First-principles data

formula; symmetry; case; method; surface energy σ [J/m2]
Tl2TiF6; P-3m1; (0001) surface, ending in Tl over 3 F; r²SCAN; 0.15